We ran optB86b-vdW on the V-Ru compound V₅Ru [Cmmm] (remark: doubtful: it includes the strain energy of another functional's geometry) and found that its formation energy is -0.22 eV per atom.
We ran PET-OMat-S (machine-learned potential) on Ni₂GaSiGe₂ [P1] and found that its formation energy is -0.26 eV per atom.